First-principles data

## Mn4 cluster adsorbed on clean TiN(100), before reaction with the surface
RPBE results
remark: the same calculation in r2SCAN+rVV10 missed its lab check
energy of the heaped or upright form less the flat-lying form: 0.04 eV

## silicon (100)-(2×1) surface, dimer dangling bonds each saturated by one H, reaction Si-H* + SiHCl3 → Si-SiHCl2* + HCl (ligand exchange on a hydrogen-ended surface), 1.18 nm² supercell
transition-state theory on ωB97M-V//r2SCAN+rVV10 with a CCSD(T) cluster correction results
remark: not checked against measurements
log rate (base 10, s⁻¹ per free site) with the gas at 1 Torr as the initial state, at 100 °C: -22.7
log rate (base 10, s⁻¹ per free site) with the gas at 1 Torr as the initial state, at 200 °C: -17.5
log rate (base 10, s⁻¹ per free site) with the gas at 1 Torr as the initial state, at 300 °C: -14.1
log rate (base 10, s⁻¹ per free site) with the gas at 1 Torr as the initial state, at 400 °C: -11.7
log10 of the surface reaction rate constant in s⁻¹, starting from the adsorbed state, at 100 °C: -15.6
log10 of the surface reaction rate constant in s⁻¹, starting from the adsorbed state, at 200 °C: -9.6

## a 3-atom Zn cluster on bare monoclinic HfO2(-111), lowest form found, unreacted with the surface
rev-vdW-DF2 results
remark: the same calculation in r2SCAN+rVV10 missed its lab check
energy released per atom when isolated adatoms aggregate into the cluster (positive if exothermic): 0.11 eV
E_detach (one atom to an isolated adatom): 0.27 eV
E_form per atom (vs. bulk metal): 0.74 eV
mean adsorption energy per atom relative to free atoms (positive = exothermic): 0.37 eV

## hydroxylated m-ZrO₂(-111) slab with 4.5 bridge-bonded OH per nm² of surface, C atom (bonded to 3 F and C; one of 2 alike) of intact adsorbed hexafluoroacetylacetone (enol), θ = 0.75 nm⁻²
PBEsol ΔSCF on r2SCAN+rVV10 geometries results
remark: not checked against measurements; at best metastable, as a reacted form is lower; a bond of the surface opens
C 1s core-level shift (CLS) referenced to C in gas-phase hfacH bound to 3 F and C with bond lengths to heavy atoms of 1.34, 1.34, 1.34 and 1.52 Å: -2.24 eV